Relaxed structures from a DFT study of Cr on Ga's site in Ga3AlAs4 (P-43m)

They can include metastable forms and reference structures, such as a clean host or a free molecule. Learned potentials proposed many of the starting structures, and made any amorphous part.

A periodic cell (Al6As24CrGa17, charge +3), relaxed in r2SCAN with forces of up to 0.10 eV/Å left:
48
Lattice="-5.6712 -5.6712 5.6712 -5.6712 5.6712 5.6712 -5.6712 0 -11.3425" pbc="T T T"
As -6.996 1.523 -7.181
Ga -8.473 -2.781 -5.707
Al -11.318 -0.006 -5.668
Al -5.619 0.002 -5.667
Ga -8.531 2.889 -5.641
As -7.068 -1.407 -4.264
As -9.912 1.401 -4.261
As -12.748 4.24 -4.254
As -10.017 -4.142 -4.158
As -12.702 -1.487 -4.164
Ga -8.466 0.014 -2.87
Cr -11.339 -2.813 -2.83
Ga -2.829 -0.014 -2.837
Ga -11.333 2.829 -2.844
Ga -5.673 2.828 -2.811
As -9.982 -1.472 -1.489
As -7.073 -4.229 -1.44
As -4.244 -1.42 -1.42
As -12.764 1.416 -1.416
As -7.08 1.4 -1.401
As -9.93 4.241 -1.42
Ga -8.476 -2.866 0.017
Al -11.371 0.001 0
Al -5.65 -0.008 0.001
Al -0.047 0.006 -0.006
Ga -8.498 2.821 0.004
As -9.925 -4.23 1.425
As -12.75 -1.409 1.43
As -7.081 -1.405 1.403
As -9.901 1.388 1.401
As -4.257 1.436 1.445
As -7.092 4.246 1.417
Ga -5.661 -2.839 2.805
Ga -8.507 -0.029 2.838
Ga -2.844 -0.032 2.788
Ga -11.302 2.827 2.81
Ga -14.159 -0.024 2.888
Ga -5.708 2.82 2.858
As -7.08 -4.226 4.242
As -9.931 -1.407 4.268
As -4.264 -1.413 4.25
As -7.109 1.386 4.273
As -4.279 4.262 4.267
Ga -8.539 -2.871 5.645
Al -11.364 -0.008 5.668
Ga -8.518 2.82 5.665
As -9.928 1.397 7.073
Ga -8.545 0.014 8.546

A periodic cell (Al6As24CrGa17, charge +3, atomic moments summing to 3.2 μB), relaxed in r2SCAN:
48
Lattice="-5.6712 -5.6712 5.6712 -5.6712 5.6712 5.6712 -5.6712 0 -11.3425" pbc="T T T"
As -9.92 -1.404 -7.088
As -7.085 1.442 -7.108
Ga -8.492 -2.826 -5.684
Al -11.314 -0.001 -5.663
Al -5.644 0.008 -5.685
Ga -8.519 2.849 -5.66
As -7.075 -1.403 -4.265
As -9.924 1.433 -4.252
As -9.942 -4.214 -4.224
As -12.754 -1.43 -4.235
Ga -8.492 0.006 -2.878
Cr -11.35 -2.818 -2.824
Ga -14.183 0.004 -2.802
Ga -2.83 -0.011 -2.84
Ga -11.34 2.847 -2.835
Ga -5.671 2.834 -2.841
As -15.61 -1.392 -1.4
As -9.926 -1.43 -1.435
As -4.255 -1.427 -1.413
As -12.756 1.43 -1.416
As -7.09 1.412 -1.416
As -9.919 4.256 -1.412
Ga -8.493 -2.861 -0.011
Al -11.36 -0.003 -0.01
Al -5.67 -0.011 -0.009
Al -0.026 0.015 0.018
Ga -8.505 2.825 -0.023
As -9.923 -4.245 1.427
As -12.764 -1.398 1.424
As -7.091 -1.427 1.418
As -1.422 -1.418 1.415
As -9.912 1.401 1.411
As -4.273 1.42 1.425
As -7.098 4.243 1.427
Ga -5.653 -2.848 2.83
Ga -8.49 -0.02 2.832
Ga -2.832 -0.011 2.808
Ga -11.325 2.82 2.815
Ga -14.182 -0.002 2.854
Ga -5.671 2.83 2.851
As -7.1 -4.244 4.246
As -9.926 -1.418 4.262
As -12.741 1.418 4.256
As -7.098 1.405 4.265
Ga -8.508 -2.858 5.675
Al -11.338 -0.011 5.675
Ga -8.49 2.826 5.675
As -9.917 1.411 7.09

A periodic cell (Al6As24CrGa17, charge +1, atomic moments summing to 2 μB), relaxed in r2SCAN:
48
Lattice="-5.6712 -5.6712 5.6712 -5.6712 5.6712 5.6712 -5.6712 0 -11.3425" pbc="T T T"
As -7.081 1.433 -7.105
Ga -8.496 -2.811 -5.686
Al -11.324 0.003 -5.674
Al -5.639 0.006 -5.673
Ga -8.516 2.859 -5.655
As -7.081 -1.409 -4.266
As -9.924 1.419 -4.255
As -9.941 -4.227 -4.226
As -12.751 -1.436 -4.234
Ga -8.488 0.012 -2.863
Cr -11.349 -2.829 -2.827
Ga -14.194 0.013 -2.807
Ga -2.833 -0.009 -2.837
Ga -11.341 2.846 -2.834
Ga -5.667 2.836 -2.829
As -15.603 -1.406 -1.4
As -9.934 -1.435 -1.435
As -4.251 -1.421 -1.42
As -12.759 1.422 -1.413
As -7.087 1.41 -1.417
As -9.916 4.247 -1.411
Ga -8.485 -2.865 0.008
Al -11.359 0.004 0.005
Al -5.669 -0.007 -0.006
Al -0.03 0.01 0.005
Ga -8.495 2.828 0.003
As -9.919 -4.249 1.426
As -12.76 -1.409 1.426
As -7.088 -1.416 1.41
As -9.912 1.405 1.409
As -4.269 1.419 1.42
As -7.085 4.249 1.421
Ga -5.665 -2.839 2.825
Ga -8.501 -0.009 2.834
Ga -2.838 -0.007 2.803
Ga -11.327 2.835 2.821
Ga -5.678 2.838 2.849
Ga -14.172 -0.001 2.867
As -7.088 -4.249 4.242
As -4.252 -1.411 4.249
As -9.918 -1.413 4.258
As -12.736 1.419 4.251
As -7.09 1.405 4.26
Ga -8.521 -2.864 5.658
Al -11.341 -0.009 5.678
Ga -8.51 2.827 5.662
As -9.919 1.41 7.083
As -7.091 4.244 7.082

A periodic cell (Al6As24CrGa17, charge -1, atomic moments summing to 3.3 μB), relaxed in r2SCAN:
48
Lattice="-5.6712 -5.6712 5.6712 -5.6712 5.6712 5.6712 -5.6712 0 -11.3425" pbc="T T T"
As -7.075 -1.386 -9.915
Ga -8.499 0.032 -8.477
As -9.9 -1.421 -7.077
As -7.13 1.459 -7.041
Al -11.317 -5.638 -5.668
Ga -8.45 -2.868 -5.71
Al -5.693 0.032 -5.674
Ga -8.56 2.803 -5.634
As -9.882 -4.211 -4.3
As -7.074 -1.424 -4.261
As -9.953 1.38 -4.22
Ga -5.69 2.838 -2.859
Cr -11.342 -2.845 -2.834
Ga -5.667 -2.83 -2.828
Ga -8.512 -0.046 -2.808
Ga -2.833 -0.004 -2.836
Ga -11.34 2.837 -2.835
As -12.726 1.382 -1.45
As -7.084 -4.248 -1.408
As -9.88 -1.467 -1.364
As -4.249 -1.414 -1.404
As -7.091 1.419 -1.424
As -9.933 4.286 -1.427
Ga -8.465 -2.821 0.046
Al -11.316 -0.036 -0.01
Al -5.673 0.008 0.007
Ga -8.518 2.849 -0.019
As -9.916 -4.254 1.424
As -12.78 -1.421 1.406
As -9.928 1.426 1.412
As -4.254 1.422 1.407
As -7.088 4.255 1.407
As -7.056 -1.407 1.454
Ga -14.181 0.033 2.805
Ga -8.505 0.017 2.836
Ga -5.669 2.839 2.83
Ga -5.647 -2.833 2.858
As -7.093 -4.254 4.247
As -9.954 -1.406 4.218
As -7.08 1.424 4.261
As -4.265 4.248 4.262
Ga -8.545 -2.822 5.623
Al -11.338 0.008 5.666
Al -5.693 -0.038 5.684
Ga -8.49 2.849 5.689
As -7.131 -1.47 7.038
As -9.918 1.418 7.094
Ga -8.498 -0.044 8.479

A periodic cell (Al6As24CrGa17, charge -3, atomic moments summing to 2.5 μB), relaxed in r2SCAN:
48
Lattice="-5.6712 -5.6712 5.6712 -5.6712 5.6712 5.6712 -5.6712 0 -11.3425" pbc="T T T"
As -7.068 -1.381 -9.914
Ga -8.494 0.038 -8.474
As -9.901 -1.414 -7.073
As -7.14 1.48 -7.027
Al -11.319 -5.63 -5.666
Ga -8.434 -2.868 -5.723
Al -5.696 0.041 -5.675
Al -11.363 -0.048 -5.646
Ga -8.574 2.812 -5.62
As -9.888 -4.179 -4.312
As -7.068 -1.423 -4.269
As -9.959 1.37 -4.211
Cr -11.344 -2.885 -2.823
Ga -8.512 -0.058 -2.8
Ga -2.837 -0.004 -2.838
Ga -11.343 2.828 -2.833
As -12.72 1.362 -1.459
As -7.083 -4.251 -1.41
As -9.886 -1.496 -1.374
As -4.252 -1.409 -1.404
As -7.085 1.426 -1.419
As -9.943 4.298 -1.429
Al -11.305 -0.044 -0.025
Al -5.665 0.018 0.003
Ga -8.52 2.86 -0.025
Ga -8.456 -2.825 0.051
As -9.92 -4.252 1.425
As -12.779 -1.405 1.401
As -9.923 1.42 1.404
As -4.254 1.42 1.411
As -7.088 4.258 1.408
As -7.044 -1.395 1.451
Ga -11.364 -2.825 2.81
Ga -8.503 0.017 2.836
Ga -14.192 0.05 2.795
Ga -11.335 2.835 2.839
Ga -5.673 2.831 2.834
Ga -5.645 -2.829 2.86
As -7.094 -4.253 4.243
As -9.963 -1.397 4.223
As -7.08 1.415 4.271
As -4.273 4.251 4.271
Ga -8.548 -2.826 5.622
Al -11.347 0.013 5.669
Ga -8.489 2.857 5.689
As -7.109 -1.504 7.048
As -9.923 1.423 7.088
Ga -8.493 -0.062 8.463

A periodic cell (Al6As24CrGa17, charge -3, atomic moments summing to 3.4 μB), relaxed in r2SCAN:
48
Lattice="-5.6712 -5.6712 5.6712 -5.6712 5.6712 5.6712 -5.6712 0 -11.3425" pbc="T T T"
As -7.08 -1.411 -9.917
Ga -8.503 -0.006 -8.448
As -9.93 -1.441 -7.054
As -7.084 1.389 -7.07
Al -5.709 -0.015 -5.663
Ga -8.502 2.76 -5.695
Ga -8.509 -2.91 -5.648
As -9.933 -4.274 -4.263
As -4.253 1.407 -4.267
As -7.093 -1.446 -4.235
As -9.933 1.403 -4.242
Cr -11.346 -2.819 -2.828
Ga -5.682 -2.835 -2.807
Ga -8.51 -0.013 -2.794
Ga -2.837 0.005 -2.837
Ga -11.341 2.805 -2.835
As -7.11 -4.267 -1.416
As -9.904 -1.404 -1.387
As -4.259 -1.392 -1.404
As -12.749 1.403 -1.426
As -7.067 1.447 -1.419
As -9.929 4.26 -1.424
Ga -8.505 -2.791 0
Al -16.971 -0.014 -0.005
Al -11.303 -0.003 -0.008
Al -5.666 0.021 0.013
Ga -8.515 2.856 -0.006
As -12.75 -1.439 1.38
As -7.067 -1.393 1.443
As -9.93 1.437 1.431
As -4.225 1.409 1.415
As -7.084 4.279 1.409
Ga -11.337 -2.817 2.804
Ga -14.18 -0.005 2.775
Ga -8.504 0.015 2.836
Ga -5.656 2.838 2.808
Ga -5.674 -2.82 2.865
As -9.944 -1.393 4.232
As -7.077 1.438 4.241
As -4.243 4.227 4.235
As -7.083 -4.27 4.263
Ga -8.497 -2.793 5.665
Al -11.345 0.017 5.661
Al -5.703 -0.002 5.678
Ga -8.494 2.857 5.675
As -7.101 -1.405 7.056
As -9.941 1.446 7.088
Ga -8.498 -0.012 8.461

A periodic cell (Al6As24CrGa17, charge -2, atomic moments summing to 3.7 μB), relaxed in r2SCAN:
48
Lattice="-5.6712 -5.6712 5.6712 -5.6712 5.6712 5.6712 -5.6712 0 -11.3425" pbc="T T T"
As -7.085 -1.407 -9.917
Ga -8.508 -0.012 -8.446
As -9.936 -1.442 -7.055
As -7.091 1.386 -7.076
Ga -8.509 -2.896 -5.65
Al -5.715 -0.013 -5.67
Ga -8.501 2.774 -5.693
As -9.92 -4.282 -4.265
As -4.251 1.407 -4.268
As -7.098 -1.435 -4.231
As -9.931 1.406 -4.241
Cr -11.34 -2.827 -2.833
Ga -5.685 -2.834 -2.813
Ga -8.513 -0.008 -2.794
Ga -2.834 0.01 -2.836
Ga -11.34 2.822 -2.835
As -7.108 -4.26 -1.417
As -9.907 -1.395 -1.393
As -4.257 -1.406 -1.408
As -12.749 1.406 -1.431
As -7.064 1.442 -1.418
As -9.924 4.265 -1.424
Ga -8.516 -2.796 -0.008
Al -16.967 -0.013 0.001
Al -11.308 -0.002 -0.012
Al -5.666 0.019 0.015
Ga -8.511 2.849 -0.01
As -12.744 -1.442 1.383
As -7.077 -1.408 1.437
As -9.93 1.442 1.432
As -4.228 1.413 1.417
As -7.081 4.265 1.409
Ga -11.332 -2.827 2.81
Ga -14.175 -0.012 2.774
Ga -8.505 0.02 2.836
Ga -5.654 2.837 2.814
Ga -5.678 -2.828 2.862
As -9.933 -1.407 4.236
As -7.079 1.443 4.24
As -4.24 4.236 4.232
As -7.087 -4.265 4.268
Ga -8.491 -2.795 5.676
Al -11.344 0.019 5.659
Al -5.701 -0.003 5.683
Ga -8.498 2.849 5.679
As -7.1 -1.396 7.065
As -9.944 1.442 7.09
Ga -8.496 -0.009 8.463

A periodic cell (Al6As24CrGa17, atomic moments summing to 2.7 μB), relaxed in r2SCAN:
48
Lattice="-5.6712 -5.6712 5.6712 -5.6712 5.6712 5.6712 -5.6712 0 -11.3425" pbc="T T T"
As -7.083 -1.39 -9.916
As -9.922 -1.42 -7.088
As -9.937 4.26 -7.072
As -7.164 1.462 -7.028
Al -11.337 -5.64 -5.665
Ga -8.445 -2.831 -5.731
Al -11.338 -0.022 -5.652
Al -5.674 0.031 -5.677
Ga -8.566 2.841 -5.612
As -9.845 -4.214 -4.312
As -7.075 -1.413 -4.271
As -12.734 -1.453 -4.213
As -9.949 1.407 -4.225
Cr -11.341 -2.959 -2.838
Ga -14.175 -0.018 -2.828
Ga -8.507 -0.022 -2.845
Ga -2.831 -0.001 -2.836
Ga -11.341 2.85 -2.836
As -9.954 -1.453 -1.455
As -4.25 -1.418 -1.416
As -12.732 1.408 -1.445
As -7.097 1.413 -1.428
As -9.926 4.281 -1.425
Ga -8.504 -2.836 -0.012
Al -11.344 -0.021 -0.016
Al -5.675 0.003 -0.005
Ga -8.511 2.844 -0.012
As -9.914 -4.248 1.419
As -12.757 -1.422 1.421
As -7.092 -1.412 1.412
As -9.923 1.41 1.401
As -4.266 1.42 1.415
As -7.086 4.251 1.418
Ga -11.335 -2.837 2.838
Ga -5.67 -2.834 2.832
Ga -14.161 0.014 2.826
Ga -8.505 0.007 2.835
Ga -2.846 0.017 2.846
Ga -11.334 2.838 2.824
Ga -5.673 2.836 2.848
As -7.091 -4.245 4.252
As -9.918 -1.411 4.26
As -12.743 1.42 4.255
As -7.086 1.409 4.272
Ga -8.505 -2.836 5.68
Al -11.336 0.003 5.678
Ga -8.498 2.845 5.681
As -9.913 1.415 7.096

A periodic cell (Al6As24CrGa17, charge +2, atomic moments summing to 1.4 μB), relaxed in r2SCAN:
48
Lattice="-5.6712 -5.6712 5.6712 -5.6712 5.6712 5.6712 -5.6712 0 -11.3425" pbc="T T T"
As -9.918 -1.407 -7.092
As -7.073 1.448 -7.113
Ga -8.483 -2.817 -5.682
Al -11.317 -0.003 -5.666
Al -5.631 -0.004 -5.682
Ga -8.519 2.854 -5.665
As -7.067 -1.405 -4.267
As -9.911 1.42 -4.258
As -12.749 4.236 -4.262
As -9.936 -4.217 -4.226
As -12.74 -1.433 -4.226
Ga -8.483 0.002 -2.868
Cr -11.342 -2.841 -2.833
Ga -14.187 0.008 -2.808
Ga -2.823 -0.024 -2.841
Ga -11.33 2.832 -2.84
Ga -5.658 2.822 -2.832
As -9.935 -1.436 -1.448
As -4.239 -1.424 -1.417
As -12.757 1.428 -1.418
As -7.078 1.406 -1.422
As -9.915 4.239 -1.415
Ga -8.486 -2.851 -0.005
Al -11.354 -0.001 -0.01
Al -5.663 -0.011 -0.005
Al -0.026 0.003 0.006
Ga -8.497 2.812 -0.01
As -9.908 -4.245 1.414
As -12.751 -1.406 1.418
As -7.08 -1.42 1.406
As -9.908 1.396 1.405
As -4.252 1.426 1.417
As -7.084 4.245 1.406
Ga -5.659 -2.849 2.82
Ga -8.496 -0.019 2.83
Ga -2.841 -0.031 2.789
Ga -11.313 2.823 2.826
Ga -5.684 2.826 2.838
Ga -14.159 -0.025 2.871
As -7.086 -4.243 4.243
As -12.74 1.424 4.247
As -9.913 -1.416 4.255
As -7.085 1.395 4.253
Ga -8.505 -2.85 5.661
Al -11.336 -0.011 5.668
Ga -8.495 2.815 5.665
As -9.912 1.408 7.08
As -9.934 -1.401 9.934

A periodic cell (Al12As48CrGa35, charge -1, atomic moments summing to 3.2 μB), relaxed in r2SCAN:
96
Lattice="5.6712 11.3425 5.6712 5.6712 5.6712 -11.3425 -5.6712 11.3425 -5.6712" pbc="T T T"
As 1.396 18.348 -15.604
Ga 0.004 14.186 -14.18
As 1.423 15.6 -12.763
As 4.24 18.423 -12.756
Ga 2.84 8.538 -11.347
Al 5.634 11.331 -11.337
Ga 2.827 14.172 -11.347
Al -0.003 17.008 -11.342
Al 5.66 17.005 -11.344
Ga 2.836 19.874 -11.333
As 4.222 9.939 -9.939
As 7.075 12.737 -9.92
As 1.394 12.768 -9.931
As -1.423 15.596 -9.916
As 4.248 15.59 -9.922
As 1.42 18.427 -9.926
As 7.082 18.424 -9.928
As 4.267 21.269 -9.911
Ga 2.855 5.68 -8.494
Cr 5.705 8.532 -8.525
Ga 2.836 11.346 -8.542
Ga 8.485 11.326 -8.464
Ga -0.015 14.171 -8.508
Ga 5.67 14.161 -8.504
Ga 2.83 17.006 -8.502
Ga 8.51 17.011 -8.501
Ga -0.005 19.837 -8.511
Ga 5.672 19.847 -8.502
Ga 2.839 22.689 -8.504
As 4.3 7.077 -7.104
As 1.429 9.926 -7.103
As 4.256 12.746 -7.087
As -1.422 12.75 -7.082
As 1.409 15.588 -7.086
As 7.089 15.59 -7.09
As 4.26 18.418 -7.085
As 9.926 18.424 -7.078
As 1.414 21.264 -7.093
As 7.078 21.271 -7.104
As 4.256 24.109 -7.089
As 7.087 9.943 -7.022
Ga 2.834 2.836 -5.67
Al 0.005 5.669 -5.665
Ga 2.87 8.486 -5.703
Al 0.011 11.323 -5.68
Al 5.696 11.355 -5.65
Ga 2.84 14.164 -5.676
Ga 8.512 14.174 -5.662
Al -0.023 16.981 -5.665
Al 5.683 17.006 -5.664
Ga 2.832 19.836 -5.677
Al 5.667 22.68 -5.678
Ga -2.872 14.128 -5.645
As 1.432 7.087 -4.262
As -1.396 9.909 -4.264
As 4.257 9.928 -4.257
As 1.415 12.754 -4.257
As 4.255 15.593 -4.256
As 9.926 15.598 -4.261
As 1.411 18.404 -4.272
As 7.099 18.431 -4.264
As 4.253 21.26 -4.262
As 7.083 12.783 -4.232
As -1.447 15.579 -4.24
Ga -2.83 11.326 -2.865
Ga 0.002 19.82 -2.851
Ga 2.825 5.657 -2.825
Ga 0.014 8.496 -2.847
Ga 2.838 11.329 -2.835
Ga -0.011 14.16 -2.83
Ga 5.671 14.183 -2.816
Ga 2.839 17.003 -2.833
Ga 5.683 19.841 -2.842
Ga 2.838 22.675 -2.841
As 1.418 21.238 -1.452
As 1.403 4.245 -1.404
As -1.412 7.093 -1.428
As 4.249 7.079 -1.409
As 1.416 9.919 -1.411
As 4.252 12.752 -1.409
As 1.414 15.589 -1.419
As 7.087 15.605 -1.414
As -1.411 18.427 -1.412
As 4.262 18.424 -1.422
Ga 2.823 8.485 0.015
Al 5.672 11.329 0.004
Ga 2.836 14.172 0.008
Al 0.004 17.007 0.005
Ga 2.844 19.844 -0.008
Al 0.022 22.649 -0.023
As 4.25 9.916 1.416
As 7.084 12.757 1.413
As 4.257 15.597 1.419
As 1.416 18.436 1.409
Ga 5.668 14.164 2.846
Ga 2.833 17.015 2.832

A periodic cell (Al12As48CrGa35, charge +1, atomic moments summing to 2 μB), relaxed in r2SCAN:
96
Lattice="5.6712 11.3425 5.6712 5.6712 5.6712 -11.3425 -5.6712 11.3425 -5.6712" pbc="T T T"
As 1.403 18.45 -15.576
Ga 2.839 17.004 -14.156
As 4.251 12.75 -12.752
As 1.412 15.585 -12.755
As 4.25 24.097 -12.753
Ga 2.844 14.178 -11.333
Al 0.011 17.013 -11.343
Al 5.673 17.016 -11.337
Ga 2.849 19.827 -11.324
As 4.258 9.906 -9.906
As 1.417 12.755 -9.927
As 7.086 12.766 -9.924
As -1.417 15.596 -9.934
As 4.256 15.603 -9.922
As 1.411 18.428 -9.918
As 4.256 21.273 -9.92
As 7.084 24.098 -9.922
Cr 5.67 8.512 -8.499
Ga 2.826 11.352 -8.479
Ga 0.001 14.181 -8.502
Ga 5.672 14.186 -8.503
Ga 2.837 17.013 -8.501
Ga 5.672 19.839 -8.503
Ga 2.831 22.68 -8.501
Ga 5.668 25.512 -8.505
As 4.256 7.105 -7.108
As 1.403 9.925 -7.084
As 7.083 9.905 -7.097
As -1.425 12.755 -7.085
As 4.255 12.767 -7.084
As 1.413 15.6 -7.085
As 7.085 15.602 -7.084
As 4.25 18.433 -7.084
As 1.411 21.269 -7.084
As 7.088 21.272 -7.083
As 4.254 24.097 -7.087
Ga 2.823 8.527 -5.659
Al -0.007 11.347 -5.661
Al 5.654 11.342 -5.67
Ga -2.829 14.2 -5.678
Ga 2.829 14.182 -5.667
Ga 8.496 14.173 -5.675
Al 0.001 17.021 -5.67
Al 5.663 17.011 -5.674
Al 11.324 17.012 -5.671
Ga 2.829 19.85 -5.67
Ga 8.497 19.823 -5.681
Al 5.666 22.681 -5.666
As 1.414 7.082 -4.255
As 7.088 12.75 -4.258
As 1.414 12.76 -4.254
As -1.411 15.598 -4.253
As 4.251 15.6 -4.255
As 9.923 15.588 -4.255
As 7.075 18.43 -4.252
As 4.247 21.269 -4.254
As -1.422 9.921 -4.25
As 4.252 9.927 -4.249
As 1.415 18.433 -4.249
Ga 8.491 17 -2.858
Ga 2.844 5.675 -2.835
Ga 0.005 8.508 -2.822
Ga 5.67 8.509 -2.831
Ga 2.832 11.35 -2.83
Ga 0.007 14.181 -2.832
Ga 5.662 14.174 -2.845
Ga 2.832 17.014 -2.834
Ga -0.006 19.85 -2.835
Ga 5.658 19.849 -2.836
Ga 2.826 22.684 -2.836
As 1.415 4.257 -1.423
As 4.254 7.091 -1.414
As 1.417 9.93 -1.411
As -1.412 12.76 -1.418
As 4.253 12.762 -1.414
As 1.417 15.599 -1.414
As 7.085 15.592 -1.417
As 4.248 18.431 -1.415
As 1.411 21.27 -1.408
Al 0.015 5.671 0.004
Ga 2.839 8.512 0.001
Al 5.669 11.344 -0.001
Ga 2.836 14.181 0.001
Ga 8.505 14.172 -0.003
Al 0 17.01 0
Al 5.665 17.014 -0.006
Ga 2.83 19.845 0.005
As 4.257 9.928 1.417
As 1.419 12.761 1.417
As 7.084 12.759 1.416
As 4.256 15.598 1.414
Ga 2.841 5.679 2.819
Ga 2.83 11.336 2.83
Ga 5.67 14.178 2.83
Ga 2.836 17.009 2.833
As 4.254 12.755 4.246

A periodic cell (Al12As48CrGa35, charge -1, atomic moments summing to 3.2 μB), relaxed in r2SCAN:
96
Lattice="5.6712 11.3425 5.6712 5.6712 5.6712 -11.3425 -5.6712 11.3425 -5.6712" pbc="T T T"
Ga 0.004 14.183 -14.176
As 1.419 15.596 -12.752
As 4.221 18.424 -12.76
Ga 2.832 14.17 -11.352
Al 5.65 17.013 -11.353
Ga 2.863 8.536 -11.341
Al 0.004 11.341 -11.346
Ga -2.836 14.176 -11.339
Al -0.009 16.983 -11.312
Ga 2.811 19.872 -11.337
Al 5.668 22.683 -11.344
As 4.28 9.965 -9.974
As 7.076 12.741 -9.925
As 1.413 12.759 -9.926
As -1.42 15.571 -9.901
As 4.25 15.587 -9.925
As 1.42 18.414 -9.916
As 7.077 18.42 -9.93
As 4.259 21.263 -9.919
Ga 2.876 5.684 -8.477
Ga 0.018 8.502 -8.509
Cr 5.682 8.508 -8.514
Ga 2.86 11.33 -8.547
Ga 8.465 11.313 -8.471
Ga -0.006 14.159 -8.502
Ga 5.668 14.168 -8.504
Ga 2.833 17.004 -8.497
Ga -0.004 19.838 -8.509
Ga 5.674 19.851 -8.505
Ga 2.837 22.686 -8.502
As 1.449 9.913 -7.095
As -1.41 12.742 -7.085
As 4.253 12.747 -7.084
As 1.405 15.584 -7.082
As 7.088 15.59 -7.084
As 4.263 18.421 -7.083
As 1.413 21.262 -7.087
As 7.087 21.264 -7.092
As 4.257 24.1 -7.085
As 4.312 7.051 -7.048
As 7.044 9.946 -7.022
Al 0.004 5.676 -5.663
Ga 2.873 8.473 -5.685
Al 0.018 11.327 -5.687
Ga -2.866 14.134 -5.664
Ga 2.833 14.169 -5.675
Ga 8.512 14.175 -5.662
Al -0.025 16.988 -5.667
Al 5.689 17.019 -5.658
Ga 2.834 19.842 -5.675
Al 5.681 11.369 -5.634
As 1.424 7.087 -4.252
As -1.404 9.925 -4.272
As 4.255 9.921 -4.25
As -4.289 12.7 -4.291
As 1.414 12.749 -4.251
As 4.256 15.595 -4.258
As 9.934 15.595 -4.26
As 1.413 18.404 -4.271
As 4.263 21.257 -4.26
As 7.086 12.783 -4.221
As -1.448 15.577 -4.246
As 7.122 18.43 -4.25
Ga 0.005 8.516 -2.86
Ga -2.859 11.336 -2.872
Ga -0.003 19.823 -2.858
Ga 0 2.828 -2.828
Ga 2.826 5.656 -2.834
Ga 2.834 11.33 -2.832
Ga -0.019 14.162 -2.834
Ga 5.67 14.197 -2.815
Ga 2.833 17.003 -2.836
Ga 2.844 22.673 -2.838
As -1.415 7.113 -1.452
As 1.417 21.231 -1.452
As 1.412 4.247 -1.409
As 4.247 7.076 -1.415
As 1.41 9.919 -1.411
As 4.252 12.755 -1.413
As 1.409 15.585 -1.416
As 7.093 15.607 -1.404
As -1.423 18.421 -1.423
As 4.259 18.422 -1.422
Al -0.027 5.692 -0.035
Ga 2.825 8.49 0.007
Al 5.67 11.339 0.002
Ga 2.833 14.174 0.005
Ga 2.842 19.847 -0.01
Al 0.017 22.65 -0.036
As 4.251 9.916 1.411
As 7.089 12.75 1.42
As 4.258 15.592 1.418
As 1.415 18.43 1.409
Ga 2.833 11.339 2.832
Ga 2.834 17.016 2.83
As 4.252 12.746 4.253

A periodic cell (Al12As48CrGa35, charge -2, atomic moments summing to 3.7 μB), relaxed in r2SCAN:
96
Lattice="5.6712 11.3425 5.6712 5.6712 5.6712 -11.3425 -5.6712 11.3425 -5.6712" pbc="T T T"
Ga 2.831 11.343 -14.173
Ga 0.001 14.196 -14.178
Ga 2.836 22.673 -14.132
As 4.25 12.765 -12.761
As 1.414 15.621 -12.765
As 4.236 18.426 -12.764
Ga 2.816 14.181 -11.362
Al -0.048 17.018 -11.356
Ga 2.828 19.893 -11.357
Ga 2.847 8.548 -11.327
Al 0.001 11.347 -11.35
Al 5.629 11.32 -11.331
As 1.414 18.427 -9.952
As 4.247 9.929 -9.935
As 7.084 12.731 -9.922
As 1.405 12.773 -9.935
As -1.421 15.584 -9.909
As 4.251 15.588 -9.934
As 7.079 18.417 -9.929
As 4.272 21.272 -9.918
Ga 2.845 11.324 -8.56
Ga 2.841 5.675 -8.458
Ga 0.02 8.501 -8.51
Cr 5.681 8.5 -8.492
Ga -2.818 11.334 -8.504
Ga -0.002 14.17 -8.517
Ga 5.67 14.159 -8.511
Ga 2.825 17.015 -8.526
Ga 8.511 17.013 -8.498
Ga 5.671 19.853 -8.507
Ga 2.839 22.693 -8.514
As 4.237 7.067 -7.073
As 1.443 9.913 -7.093
As 7.107 9.947 -7.07
As 4.255 12.737 -7.096
As -1.389 12.75 -7.102
As 1.418 15.592 -7.094
As 7.089 15.586 -7.086
As 4.254 18.419 -7.094
As 9.922 18.422 -7.068
As 1.413 21.266 -7.097
As 7.072 21.266 -7.098
As 4.253 24.107 -7.089
Ga 2.828 2.836 -5.666
Al -0.006 5.662 -5.656
Ga 2.842 8.445 -5.678
Ga -2.824 8.508 -5.678
Al 0.015 11.319 -5.694
Al 5.708 11.33 -5.683
Al -5.625 11.351 -5.661
Ga -2.841 14.12 -5.664
Ga 2.84 14.161 -5.686
Ga 8.524 14.183 -5.654
Al -0.014 16.99 -5.676
Al 5.684 17.016 -5.668
Ga 2.834 19.843 -5.68
As -1.387 9.908 -4.265
As 4.258 9.914 -4.275
As -4.238 12.742 -4.268
As 1.415 12.747 -4.261
As -1.432 15.589 -4.257
As 4.254 15.591 -4.264
As 9.93 15.619 -4.252
As 1.416 18.41 -4.272
As 7.105 18.423 -4.256
As 4.26 21.259 -4.265
As 1.396 7.077 -4.231
As 7.077 12.774 -4.243
Ga 5.668 8.494 -2.852
Ga -2.839 11.344 -2.892
Ga -0.003 2.824 -2.816
Ga 2.814 5.649 -2.83
Ga -0.009 8.492 -2.832
Ga 2.836 11.313 -2.85
Ga -0.015 14.165 -2.843
Ga 5.659 14.172 -2.822
Ga 2.838 17.003 -2.837
Ga 0.021 19.846 -2.848
As 1.413 4.24 -1.396
As 4.248 7.078 -1.42
As 1.412 9.915 -1.414
As 4.241 12.738 -1.418
As 1.408 15.59 -1.418
As 7.059 15.582 -1.407
As 4.26 18.421 -1.421
As -1.393 18.452 -1.42
As 1.423 21.257 -1.434
Ga 2.822 8.484 0.01
Al -0.016 11.34 -0.015
Al 5.671 11.335 0.002
Ga 2.829 14.166 0.002
Al 0.004 17.024 0.002
As 4.251 9.918 1.413
As 7.089 12.749 1.423
As 4.247 15.585 1.424
As 1.421 18.438 1.417
